{"formula": "a-SiO2 with a surface OH coverage of 4.1 per nm²", "case": "reaction O-H* + InCp → O-In* + CpH (InCp = (cyclopentadienyl)indium) at a full inhibitor layer of (dimethylamino)trimethylsilane (bound by SiMe3(NMe2) + H* → SiC3H9* + C2H7N; 2.8 per nm²), less one molecule per cell,, 1.45 nm² cell", "xc": "rev-vdW-DF2//r²SCAN+rVV10", "remark": "not checked against measurements; one patch of a glass that a learned potential made; the slab has a lower form", "transition-state energy (relative to the separated reactants) [eV]": 0.32, "activation barrier (from the adsorbed state) [eV]": 0.86, "shift of the transition-state energy by the inhibitor (inhibited less uninhibited surface, each at its best site) [eV]": 0.29, "reaction energy (from the separated reactants to the adsorbed products) [eV]": -0.25, "reaction energy (from the separated reactants to the separated products) [eV]": 0.25}